| crystal | space group | method | field gradient Vzz (Ni) [×10²¹ V/m²] | field gradient's asymmetry (Ni) | quadrupole coupling size (Ni) [MHz] | highest NQR line (Ni) [MHz] | field gradient Vzz (As) [×10²¹ V/m²] | field gradient's asymmetry (As) |
|---|---|---|---|---|---|---|---|---|
| Ca5Ni2As | I4/mcm | r2SCAN | 2.21 | 0.71 | 8.67 | 4.69 | 3.21 | 0.00 |